{"compound": "AlW3", "space_group": "Fm-3m", "method": "PET-MAD-S 1.6 (machine-learned potential)", "atomic volume [Å³/atom]": 15.6}